DFT results

DFT (r2SCAN) run on monoclinic Ag1 Au1 O2 (space group P21/c) finished: ρ_calc = 9.68 g/cm3, formation energy ΔEcp relative to the most competing phases = -44 meV atom⁻¹, energy of cohesion = 3.18 eV per atom
DFT (r2SCAN) run on Ti10Hg2PbB16 (space group P3m1) finished: ρ_calc = 6.84 g/cm3, formation energy ΔEcp relative to the most competing phases = 24 meV atom⁻¹, energy of cohesion = 6.08 eV per atom, density of states at the Fermi level = 0.21 per eV per atom
DFT (r2SCAN) run on Se8S (space group P3121) finished: ρ_calc = 4.20 g/cm3, formation energy ΔEcp relative to the most competing phases = 19 meV atom⁻¹, energy of cohesion = 2.56 eV per atom
DFT (r2SCAN) run on Tm2BiAuV4O16 (space group P-4m2) finished: ρ_calc = 6.43 g/cm3
r²SCAN+rVV10 run on ZnBe3Se4 (space group C2) finished: ρ_calc = 4.64 g/cm3, formation energy ΔEcp relative to the most competing phases = 10 meV atom⁻¹, energy of cohesion = 3.92 eV per atom
r²SCAN+rVV10 run on monoclinic O36 Pb18 Te1 Ti5 (space group Cm) finished: ρ_calc = 8.35 g/cm3, energy of cohesion = 4.73 eV per atom
DFT (r2SCAN) run on triclinic F30 Ge1 Hf1 Mg4 Sn4 (space group P-1) finished: ρ_calc = 4.16 g/cm3, formation energy ΔEcp relative to the most competing phases = 38 meV atom⁻¹, energy of cohesion = 4.60 eV per atom
DFT (r2SCAN) run on tetragonal Ag2 Ba1 Se4 Si1 (space group I-42m) finished: ρ_calc = 5.51 g/cm3, formation energy ΔEcp relative to the most competing phases = -14 meV atom⁻¹, energy of cohesion = 3.75 eV per atom; vs lab value: density = 5.631 g/cm³ (tetragonal, calculated from X-ray cell)
DFT (r2SCAN) run on Ta4Ga2C3 (space group P-3m1) finished: ρ_calc = 12.42 g/cm3, formation energy ΔEcp relative to the most competing phases = 31 meV atom⁻¹, energy of cohesion = 7.26 eV per atom, density of states at the Fermi level = 0.25 per eV per atom
DFT (r2SCAN) run on orthorhombic B4 Ta2 V1 (space group Immm) finished: ρ_calc = 11.03 g/cm3, formation energy ΔEcp relative to the most competing phases = 47 meV atom⁻¹, energy of cohesion = 7.24 eV per atom, density of states at the Fermi level = 0.36 per eV per atom
DFT (r2SCAN) run on hexagonal Al1 La4 N3 (space group P63/mmc) finished: ρ_calc = 5.96 g/cm3, formation energy ΔEcp relative to the most competing phases = 117 meV atom⁻¹, energy of cohesion = 5.37 eV per atom, density of states at the Fermi level = 0.36 per eV per atom
r²SCAN+rVV10 run on In4GeTe3S (space group Pa-3) finished: ρ_calc = 5.93 g/cm3, formation energy ΔEcp relative to the most competing phases = 24 meV atom⁻¹, energy of cohesion = 3.23 eV per atom
DFT (r2SCAN) run on Pt2B (space group P-3m1) finished: ρ_calc = 16.85 g/cm3, energy of cohesion = 6.04 eV per atom, density of states at the Fermi level = 0.296 per eV per atom
DFT (r2SCAN) run on hexagonal C8 Hf3 Mo4 Ta1 (space group P63/mmc) finished: ρ_calc = 11.23 g/cm3, formation energy ΔEcp relative to the most competing phases = 74 meV atom⁻¹, energy of cohesion = 7.42 eV per atom, density of states at the Fermi level = 0.21 per eV per atom
r²SCAN+rVV10 run on tetragonal H5 Na4 Rh1 (space group I4/m) finished: ρ_calc = 2.77 g/cm3, energy of cohesion = 2.43 eV per atom, density of states at the Fermi level = 0.166 per eV per atom
DFT (r2SCAN) run on triclinic Gd1 Lu7 Mo12 O48 (space group P1) finished: ρ_calc = 4.99 g/cm3, formation energy ΔEcp relative to the most competing phases = 12 meV atom⁻¹, energy of cohesion = 6.20 eV per atom
r²SCAN+rVV10 run on orthorhombic Ac1 Se3 Y1 (space group Cmcm) finished: ρ_calc = 6.41 g/cm3, formation energy ΔEcp relative to the most competing phases = -7 meV atom⁻¹, energy of cohesion = 5.57 eV per atom
DFT (r2SCAN) run on monoclinic Ga1 Rb1 S5 Zn3 (space group C2) finished: ρ_calc = 3.79 g/cm3, formation energy ΔEcp relative to the most competing phases = 0 meV atom⁻¹, energy of cohesion = 3.37 eV per atom
DFT (r2SCAN) run on monoclinic As1 B7 O12 (space group P21/c) finished: ρ_calc = 2.24 g/cm3, formation energy ΔEcp relative to the most competing phases = 24 meV atom⁻¹, energy of cohesion = 6.37 eV per atom
DFT (r2SCAN) run on monoclinic Cr1 Na6 O8 (space group P21/c) finished: ρ_calc = 2.64 g/cm3, formation energy ΔEcp relative to the most competing phases = 55 meV atom⁻¹, energy of cohesion = 3.72 eV per atom
r²SCAN+rVV10 run on orthorhombic Rh2 Sc1 Te2 Y1 (space group Pmn21) finished: ρ_calc = 8.15 g/cm3, formation energy ΔEcp relative to the most competing phases = 194 meV atom⁻¹, energy of cohesion = 5.23 eV per atom, density of states at the Fermi level = 0.19 per eV per atom
r²SCAN+U run on chromium vanadate-III finished: ρ_calc = 4.01 g/cm3, formation energy ΔEcp relative to the most competing phases = -6 meV atom⁻¹
r²SCAN+rVV10 run on tetragonal As1 Ga2 Li1 S2 (space group I-4m2) finished: ρ_calc = 3.83 g/cm3, formation energy ΔEcp relative to the most competing phases = 41 meV atom⁻¹, energy of cohesion = 3.72 eV per atom
DFT (r2SCAN) run on M-yttrium tantalate (space group C2/c) finished: ρ_calc = 7.53 g/cm3, formation energy ΔEcp relative to the most competing phases = -60 meV atom⁻¹, energy of cohesion = 7.44 eV per atom; vs lab value: YTaO4 (phase not stated): density = 7.5 g/cm³ (Nb-activated phosphor)
DFT (r2SCAN) run on tetragonal Au1 Re1 Ti1 W1 (space group P4/nmm) finished: ρ_calc = 16.15 g/cm3, formation energy ΔEcp relative to the most competing phases = 104 meV atom⁻¹, energy of cohesion = 6.18 eV per atom, density of states at the Fermi level = 0.79 per eV per atom
DFT (r2SCAN) run on tetragonal Al1 Ba1 Pt1 (space group P4/nmm) finished: ρ_calc = 6.83 g/cm3, formation energy ΔEcp relative to the most competing phases = 24 meV atom⁻¹, energy of cohesion = 4.67 eV per atom, density of states at the Fermi level = 0.66 per eV per atom
DFT (r2SCAN) run on tetragonal Ga1 Li1 Pd2 Se4 (space group P4/nmm) finished: ρ_calc = 5.61 g/cm3, formation energy ΔEcp relative to the most competing phases = 101 meV atom⁻¹, energy of cohesion = 3.46 eV per atom
DFT (r2SCAN) run on hexagonal As1 C1 Nb1 Zr1 (space group P-6m2) finished: ρ_calc = 7.36 g/cm3, formation energy ΔEcp relative to the most competing phases = 31 meV atom⁻¹, energy of cohesion = 6.61 eV per atom, density of states at the Fermi level = 0.21 per eV per atom
DFT (r2SCAN) run on monoclinic Al11 Co12 P1 (space group C2/m) finished: ρ_calc = 6.35 g/cm3, formation energy ΔEcp relative to the most competing phases = 21 meV atom⁻¹, energy of cohesion = 4.67 eV per atom, density of states at the Fermi level = 0.24 per eV per atom
DFT (r2SCAN) run on Ti2FeCo3GaGe (space group P3m1) finished: ρ_calc = 7.35 g/cm3, formation energy ΔEcp relative to the most competing phases = 225 meV atom⁻¹, energy of cohesion = 4.63 eV per atom, density of states at the Fermi level = 0.56 per eV per atom
DFT (r2SCAN) run on tetragonal Be1 O4 Zn3 (space group I-42m) finished: ρ_calc = 5.42 g/cm3, formation energy ΔEcp relative to the most competing phases = 39 meV atom⁻¹, energy of cohesion = 4.38 eV per atom
DFT (r2SCAN) run on monoclinic Ni11 Si1 Y1 (space group C2/m) finished: ρ_calc = 8.25 g/cm3, formation energy ΔEcp relative to the most competing phases = 42 meV atom⁻¹, energy of cohesion = 4.85 eV per atom, density of states at the Fermi level = 1.04 per eV per atom